Computed values

## polar orthorhombic HfO2 (space group Pca2_1) with 3.12% of the cations replaced by Mg and 3.12% by W, stress-free, one quasi-random Hf30MgWO64 cell
LDA results
remark: not checked against measurements
one third of the trace of the optical dielectric tensor: 5.22

## tetragonal (P42/nmc) ZrO2 with Mg on 6.25% of the cation sites and Ta on 12.5% of the cation sites, stress-free, one quasi-random Zr26Ta4Mg2O64 cell
HSE06 results
remark: not checked against measurements; the tetragonal cell is distorted, and is tetragonal only on average
one third of the trace of the optical dielectric tensor: 4.68

## tetragonal P42/nmc HfO2 with Ag substituting 6.25% of the cation sites and charge-compensating vacancies on 4.69% of the O sites, stress-free, one quasi-random Hf30Ag2O61 cell
r²SCAN+rVV10 results
remark: not checked against measurements; the tetragonal cell is distorted, and is tetragonal only on average
one third of the trace of the optical dielectric tensor: 4.69

## polar orthorhombic (Pca21) HfO2 with Se on 1.56% of the anion sites, stress-free, Hf32O63Se cell
r²SCAN results
remark: not checked against measurements
one third of the trace of the optical dielectric tensor: 4.84

## Hf0.5Zr0.5O2 (orthorhombic, Pca21, polar) with 1.56% of the anions replaced by S, stress-free, one quasi-random Hf16Zr16O63S cell
r²SCAN+rVV10 results
remark: not checked against measurements
one third of the trace of the optical dielectric tensor: 5.00

## tetragonal P42/nmc Hf0.25Zr0.75O2 with Mg substituting 6.25% of the cation sites and charge-compensating vacancies on 3.12% of the O sites, stress-free, one quasi-random Zr23Hf7Mg2O62 cell
LDA results
remark: not checked against measurements
one third of the trace of the optical dielectric tensor: 5.32

## tetragonal (P42/nmc) Hf0.75Zr0.25O2 with Mg on 3.12% of the cation sites and compensating vacancies on 1.56% of the O sites, stress-free, one quasi-random Hf23Zr8MgO63 cell
r²SCAN results
remark: not checked against measurements
one third of the trace of the optical dielectric tensor: 4.75

## t-phase ZrO2 (P42/nmc) doped with 6.25% Al (cation-site basis) and 3.12% H (anion-site basis), stress-free, one quasi-random Zr30Al2O62H2 cell
HSE06 results
remark: not checked against measurements; the tetragonal cell is distorted, and is tetragonal only on average
one third of the trace of the optical dielectric tensor: 4.62

## polar orthorhombic Hf0.5Zr0.5O2 (space group Pca2_1) with 6.25% of the cations replaced by La and 3.12% by W, stress-free, one quasi-random Zr15Hf14La2WO64 cell
r²SCAN results
remark: not checked against measurements
one third of the trace of the optical dielectric tensor: 4.91

## tetragonal (P42/nmc) ZrO2 with Al on 12.5% of the cation sites and charge-compensating vacancies on 3.12% of the O sites, the dopants clustered on neighbouring sites, stress-free, Zr28Al4O62 cell
LDA results
remark: not checked against measurements; the tetragonal cell is distorted, and is tetragonal only on average
one third of the trace of the optical dielectric tensor: 5.22

## HfO2 in the tetragonal P42/nmc phase with 12.5% lanthanum and 6.25% molybdenum substitution on the cation sublattice, stress-free, one quasi-random Hf26La4Mo2O64 cell
GGA-PBEsol results
remark: not checked against measurements; the tetragonal cell is distorted, and is tetragonal only on average
one third of the trace of the optical dielectric tensor: 5.24

## polar orthorhombic (Pca21) HfO2 with Sc on 6.25% of the cation sites and Mo on 3.12% of the cation sites, stress-free, one quasi-random Hf29Sc2MoO64 cell
LDA results
remark: not checked against measurements
one third of the trace of the optical dielectric tensor: 5.34

## C-doped m-ZrO2 (P21/c), 3.12% of anion sites substituted, with 3.12% compensating O vacancies, stress-free, Zr32C2O60 cell
LDA results
remark: not checked against measurements
one third of the trace of the optical dielectric tensor: 5.58

## polar orthorhombic ZrO2 (space group Pca2_1) with 6.25% of the cations replaced by Sr and 12.5% by Nb, stress-free, one quasi-random Zr26Nb4Sr2O64 cell
LDA results
remark: not checked against measurements
one third of the trace of the optical dielectric tensor: 5.62

## polar orthorhombic HfO2 (space group Pca2_1) with 6.25% of the cations replaced by La and 3.12% by W, stress-free, one quasi-random Hf29La2WO64 cell
HSE06 results
remark: not checked against measurements
one third of the trace of the optical dielectric tensor: 4.45

## Ga-doped monoclinic Hf0.75Zr0.25O2 (P21/c) with Ga on 12.5% of cation sites and charge-compensating vacancies on 3.12% of O sites, stress-free, one quasi-random Hf21Zr7Ga4O62 cell
r²SCAN results
remark: not checked against measurements
one third of the trace of the optical dielectric tensor: 4.48

## Hf0.5Zr0.5O2, tetragonal, S.G. P42/nmc, 12.5% of cation sites occupied by Ti, clamped to the polar phase's (111) plane at +2% biaxial strain, in its own lowest orientation, one quasi-random Hf14Zr14Ti4O64 cell
r²SCAN results
remark: not checked against measurements; the tetragonal cell is distorted, and is tetragonal only on average
one third of the trace of the optical dielectric tensor: 4.97

## polar orthorhombic ZrO2 (space group Pca2_1) with 3.12% of the cations replaced by Ba and 3.12% by Mo, stress-free, one quasi-random Zr30BaMoO64 cell
GGA-PBEsol results
remark: not checked against measurements
one third of the trace of the optical dielectric tensor: 5.64

## P21/c Hf0.5Zr0.5O2 with 3.12% of the cations replaced by Sr and 6.25% by Ta, stress-free, one quasi-random Zr15Hf14Ta2SrO64 cell
GGA-PBEsol results
remark: not checked against measurements
one third of the trace of the optical dielectric tensor: 5.17

## P21/c ZrO2 with 6.25% of the cations replaced by Mg and 12.5% by Nb, stress-free, one quasi-random Zr26Nb4Mg2O64 cell
r²SCAN results
remark: not checked against measurements
one third of the trace of the optical dielectric tensor: 4.94

## t-phase HfO2 (P42/nmc) doped with 3.12% La (cation-site basis) and 1.56% H (anion-site basis), stress-free, one quasi-random Hf31LaO63H cell
r²SCAN results
remark: not checked against measurements; the tetragonal cell is distorted, and is tetragonal only on average; the cell is held, and may deform if free
one third of the trace of the optical dielectric tensor: 4.72

## Y,Si-codoped polar orthorhombic (Pca2_1) ZrO2 with Y on 12.5% and Si on 6.25% of the cation sites and compensating vacancies on 3.12% of the O sites, stress-free, one quasi-random Zr26Y4Si2O62 cell
GGA-PBEsol results
remark: not checked against measurements
one third of the trace of the optical dielectric tensor: 5.18

## monoclinic (P21/c) ZrO2 with Y on 6.25% of the cation sites and H on 3.12% of the anion sites, stress-free, one quasi-random Zr30Y2O62H2 cell
LDA results
remark: not checked against measurements
one third of the trace of the optical dielectric tensor: 5.23

## holmium-doped Hf0.5Zr0.5O2 in the polar Pca2_1 phase, Ho on 12.5% of cation sites with compensating V_O on 3.12% of O sites, stress-free, one quasi-random Hf14Zr14Ho4O62 cell
r²SCAN+rVV10 results
remark: not checked against measurements
one third of the trace of the optical dielectric tensor: 4.75

## P21/c HfO2 with 6.25% of the cations replaced by Sr and 12.5% by Nb, stress-free, one quasi-random Hf26Nb4Sr2O64 cell
GGA-PBEsol results
remark: not checked against measurements
one third of the trace of the optical dielectric tensor: 5.15

## Tm-doped monoclinic Hf0.5Zr0.5O2 (P21/c) with Tm on 12.5% of cation sites and charge-compensating vacancies on 3.12% of O sites, stress-free, one quasi-random Hf14Zr14Tm4O62 cell
r²SCAN+rVV10 results
remark: not checked against measurements
one third of the trace of the optical dielectric tensor: 4.59

## polar orthorhombic ZrO2 (space group Pca2_1) with 3.12% of the cations replaced by La and 3.12% by V, stress-free, one quasi-random Zr30LaVO64 cell
HSE06 results
remark: not checked against measurements
one third of the trace of the optical dielectric tensor: 4.71

## tetragonal P42/nmc ZrO2 with Nd substituting 6.25% of the cation sites and charge-compensating vacancies on 1.56% of the O sites, clamped to the polar phase's (111) plane at +2% biaxial strain, in its own lowest orientation, one quasi-random Zr30Nd2O63 cell
r²SCAN+rVV10 results
remark: not checked against measurements; the tetragonal cell is distorted, and is tetragonal only on average
one third of the trace of the optical dielectric tensor: 4.97

## P21/c HfO2 with 6.25% of the cations replaced by Si and 6.25% by Ti, stress-free, one quasi-random Hf28Si2Ti2O64 cell
HSE06 results
remark: not checked against measurements; the monoclinic phase is strongly distorted; a more distorted form of the stress-free monoclinic phase is lower
one third of the trace of the optical dielectric tensor: 4.27

## P21/c-phase Hf0.5Zr0.5O2 with 12.5% of cation sites La, 6.25% of cation sites Ti and 3.12% of O sites vacant to compensate charge, stress-free, one quasi-random Hf13Zr13La4Ti2O62 cell
HSE06 results
remark: not checked against measurements
one third of the trace of the optical dielectric tensor: 4.40

## P21/c Hf0.5Zr0.5O2 with 6.25% of the cations replaced by Mg and 6.25% by W, stress-free, one quasi-random Hf14Zr14Mg2W2O64 cell
r²SCAN results
remark: not checked against measurements
one third of the trace of the optical dielectric tensor: 4.77